Simulation summary

Crystal	Case	Method	Remark	E_seg at the most favorable segregation site, relative to a substitutional site in bulk Cu (negative if bound) [eV]
indium in fcc copper at the (111)/(-1-15)[1-10] asymmetric tilt boundary (Σ = 9)	areal solute density 1/1.00 nm⁻²	r²SCAN	this method missed its lab check	-0.65